Simulation summary

[r²SCAN] tetragonal AgBiCrMoO8 (space group I-4): effective mass of electrons = 1.75 m_0
[r²SCAN] hexagonal BN (space group P-6m2), free-standing 2D crystal, 2-layer stack: effective mass of electrons = 0.49 m_0
[PBE+D3(BJ)] monoclinic ordered GaTeCl0.5I0.5 (space group P2/m), free-standing 2D crystal, 2-layer stack (remark: doubtful): effective mass of electrons = 0.47 m_0
[GGA-PBE] rhombohedral MgInAlO4 (space group R3m): effective mass of electrons = 0.31 m_0
[GGA-PBEsol] triclinic ordered In0.5Ga0.5AlSe3 (space group P1): effective mass of electrons = 0.16 m_0
[r2SCAN+D3(BJ)] rhombohedral MgGeN2 (space group R3m): effective mass of electrons = 0.16 m_0
[PBE+D3(BJ)] rhombohedral ordered In0.5Ga0.5S0.5Se0.5 (space group R3m): effective mass of electrons = 0.13 m_0
[r²SCAN] triclinic Na3AgGe2S6 (space group P1): effective mass of electrons = 0.38 m_0
[r²SCAN] monoclinic ordered InAl0.5Ga0.5O3 (space group Cm): effective mass of electrons = 0.27 m_0
[GGA-PBE] rhombohedral GeSe (space group R3m): effective mass of electrons = 0.48 m_0
[mBJ] BeZn5O6 (space group P31m): effective mass of electrons = 0.37 m_0
[GGA-PBEsol] Ba3CaZr4O12 (space group P-42m): effective mass of electrons = 0.71 m_0
[r2SCAN+D4] monoclinic ordered BiSbSe1.5TeS0.5 (space group Cm) (remark: doubtful: the gap is so narrow that the bands may be inverted): effective mass of electrons = 0.14 m_0
[LAK] monoclinic Li12Cl9I2Br (space group C2/m): effective mass of electrons = 0.47 m_0
[rev-vdW-DF2] GeSb2Se4 (space group R3m) (remark: doubtful: the gap is so narrow that the bands may be inverted): effective mass of electrons = 0.15 m_0
[GGA-PBEsol] rhombohedral Li2NbBiO6 (space group R-3): effective mass of electrons = 0.72 m_0